Calculations on a C atom (bonded to 2 H, O and C; C-O 1.47 Å, C-C 1.50 Å; one of 3 alike) of intact adsorbed Si(OEt)4 on fluorinated monoclinic HfO2(-111), with 18.3 F per nm² (coverage 0.76 per nm²) with HSE06 ΔSCF on r2SCAN+rVV10 geometries (remark: not checked against measurements; the surface is metastable, as it has a lower form; a bond of the surface opens) yield a core-level C 1s binding-energy shift relative to C bonded to 2 H, O and C in gaseous Si(OEt)4 of 1.57 eV.

Calculations on a C atom (bonded to 3 H and In; one of 2 alike) of intact adsorbed InMe2Cl on α-cristobalite SiO2(101) with 4.9 single silanols per nm² (coverage 0.61 per nm²) with PBEsol ΔSCF on r2SCAN+rVV10 geometries (remark: not checked against measurements) yield a core-level C 1s binding-energy shift (relative to C bonded to 3 H and In in gaseous InMe2Cl) of -0.73 eV.